DFT results

With HSE06, we obtain for Cl_C-Al_Si in 4H-SiC (remark: shallow levels aren't counted) a highest stable charge of 2 e and a lowest stable charge of -2 e.
With HSE06, we obtain for In_Ga-As_N in hexagonal GaN (remark: shallow levels aren't counted) a highest stable charge of 1 e and a lowest stable charge of 0 e.